Simulation summary

| compound | system | method | remark | result |
|---|---|---|---|---|
| amorphous Si₃N₄ with 4.3×10¹⁴ cm⁻² NH₂ and 4.3×10¹⁴ cm⁻² NH | reaction N-H* + Mo(MeCp)(CO)2(NO) → N-Mo(CO)2(NO)* + MeCpH (Mo(MeCp)(CO)2(NO) = dicarbonyl(methylcyclopentadienyl)(nitrosyl)molybdenum) at a full inhibitor layer of acetic acid (bound by AcOH + NH2* → C2H3O2* + NH3; 4.3 per nm²), 1.16 nm² cell | r2SCAN+rVV10 | not checked against measurements; its edge-sharing tetrahedra may be unusually reactive; one patch of a glass that a learned potential made; the slab has a lower form | transition-state energy (relative to the separated reactants) 1.81 eV; activation barrier (from the adsorbed state) 2.69 eV; shift of the transition-state energy by the inhibitor (inhibited less uninhibited surface, each at its best site) 1.18 eV; reaction energy (from the separated reactants to the adsorbed products) 0.37 eV; reaction energy (from the separated reactants to the separated products) 1.32 eV |
| pristine Si(001)(2×1) | band of the antisymmetric Si-Cl stretch of Cl bonded to Si (2 modes per cell) at the reacting site after the step SiHCl3(g) → SiCl3* + H* (at the two atoms of one dimer (bare Si and bare Si)), 2.4 nm² cell | rev-vdW-DF2 | the product may have lower forms | mean length of the stretching bonds 2.068 Å |
| gas-phase reaction AlH(CH3)Cl → Al(CH3) + HCl | - | ωB97M-V//PBE0-D3(BJ) in PySCF | this method missed its lab check on main-group barriers | activation enthalpy at 298 K (one step) 298.1 kJ/mol |
| Cr at the Σ7 (21-30)[0001] symmetric tilt grain boundary in hcp Ru | one solute atom per 0.61 nm² | r2SCAN meta-GGA | not checked against measurements; the host has moments that may be an artifact | free-surface segregation energy from a substitutional site in bulk Ru (negative if bound) (solute at its most stable site on either fracture surface) -0.61 eV |